Calculated properties

| Compound | Case | Theory | Remark | Result |
|---|---|---|---|---|
| hydroxyl-terminated α-Al2O3(0001) at a bridging OH coverage of 15.3 nm⁻² | surface Al atom (bonded to 5 O; 1.4 Å below the adsorbate-free surface's top heavy atom) beside intact adsorbed NbCl5, coverage 0.73 per nm² | HSE06 ΔSCF on r²SCAN+rVV10 geometries | its lab check passed, but had no case like this; a bond of the surface opens | core-level Al 2p3/2 binding-energy shift (relative to the substrate's own line) 0.47 eV |
| bare β-Si3N4(0001) | Al atom (bonded to 3 N of the surface) of reacted AlEt3 (split into Al (on N) and 3 × C2H5 (on Si)), coverage 0.67 per nm² | r²SCAN ΔSCF on r²SCAN+rVV10 geometries | not checked against measurements; the surface is metastable, as it has a lower form; other products may be lower | core-level Al 2p3/2 binding-energy shift (relative to Al bonded to 3 C in gaseous AlEt3) 1.38 eV; initial-state part of the Al 2p3/2 shift (relative to Al bonded to 3 C in gaseous AlEt3) 2.89 eV; final-state (screening) part of the Al 2p3/2 shift (relative to Al bonded to 3 C in gaseous AlEt3) -1.51 eV |
| bare alpha-quartz SiO2 (0001) with a siloxane (Si–O–Si) bridged termination | Al atom (bonded to 3 Cl, and to O of the surface) of intact adsorbed AlCl3, coverage 0.70 per nm² | HSE06 ΔSCF on r²SCAN+rVV10 geometries | not checked against measurements | core-level Al 2p3/2 binding-energy shift (relative to Al bonded to 3 Cl in gaseous AlCl3) -1.84 eV |
| hydroxylated monoclinic HfO2(-111), with 2.3 terminal OH, 2.3 bridging OH and 2.3 H2O per nm² | Al atom (in C4H10AlO; bonded to O and C, and to 2 O of the surface) of the adsorbed product of the step O-H* + AlMe2(OiPr) → O-AlMe(OiPr)* + CH4, coverage 0.76 per nm² | PBEsol ΔSCF on r²SCAN+rVV10 geometries | not checked against measurements; the product may have lower forms | core-level Al 2p3/2 binding-energy shift (relative to Al bonded to O and 2 C in gaseous AlMe2(OiPr)) -0.71 eV |
| AlN(0001), with NH2 on three in four of the top Al atoms and NH3 on the rest | Al atom (bonded to 3 C, and to N of the surface) of intact adsorbed AlEt3, coverage 1.00 per nm² | HSE06 ΔSCF on r²SCAN+rVV10 geometries | not checked against measurements; the slab has an unscreened polarization field | core-level Al 2p3/2 binding-energy shift (relative to Al bonded to 3 C in gaseous AlEt3) -2.81 eV |